Simulation summary

Compound & Symmetry & Case & Functional & Remark & Result \\
\hline
beta-Ga2O3 & C2/m & Li on Ga's site next to N on O's site, in its lowest form at each charge & r²SCAN & not checked against measurements & charge-state +2 relaxation volume, Fermi level pinned to the valence band edge 3.7 Å³; defect relaxation volume in charge state +2 at E_F = E_CBM 18.2 Å³ \\
β-silicon nitride & P63/m, hexagonal & Si_N, in its lowest form at each charge & HSE06 & not checked against measurements & charge-state +2 relaxation volume, Fermi level pinned to the valence band edge 14.7 Å³; defect relaxation volume in charge state +2 at E_F = E_CBM 19.2 Å³ \\
fcc Ir & Fm-3m & Si on Ir's site & PBEsol & this method missed its lab check & relaxation volume -1.6 Å³; slope of the defect formation energy versus biaxial strain in the (111) plane (tensile positive) 56 meV/%; ∂E_form/∂ε for [100] uniaxial loading with free lateral relaxation, tensile strain positive 16 meV/% \\
rock-salt ZrN & Fm-3m & interstitial C, in the lowest form on its migration path & PBEsol & not checked against measurements & relaxation volume 10.7 Å³ \\
hafnia (HfO2) & Pca21, orthorhombic & N_O–H_i center, in its lowest form at each charge & HSE06 & not checked against measurements & defect relaxation volume for q = 0 2.5 Å³; rate of change of formation energy with (001) in-plane biaxial tensile strain at charge 0 -50 meV/%; ∂E_form/∂ε for [100] uniaxial loading with free lateral relaxation, tensile strain positive, charge 0 -16 meV/% \\
beta-silicon carbide & - & Cu_Si, in its lowest form at each charge & DD-r²SCAN & not checked against measurements & defect relaxation volume for q = 0 3.3 Å³; rate of change of formation energy with (001) in-plane biaxial tensile strain at charge 0 -64 meV/%; ∂E_form/∂ε for [110] uniaxial loading with free lateral relaxation, tensile strain positive, charge 0 -34 meV/% \\
zincblende gallium arsenide & - & F_i, in the lowest form on its migration path & PBEsol & the same calculation in r2SCAN missed its lab check & charge-state -1 relaxation volume, Fermi level pinned to the valence band edge 4.9 Å³; defect relaxation volume in charge state -1 at E_F = E_CBM -12.2 Å³ \\
diamond cubic Si & Fd-3m & Al on Si's site next to Al on Si's site, in its lowest form at each charge & r²SCAN & - & defect relaxation volume for q = 0 11.7 Å³; rate of change of formation energy with (001) in-plane biaxial tensile strain at charge 0 -90 meV/%; lowest slope of formation energy vs. tensile strain among defect orientations, uniaxial stress along [110], charge 0 -90 meV/%; highest slope of formation energy vs. tensile strain among defect orientations, uniaxial stress along [110], charge 0 6 meV/% \\